IrGe [P63/mmc]
functional: HSE06
remark: without LO-TO splitting
maximum zone-center phonon frequency (no LO-TO splitting): 223 cm-1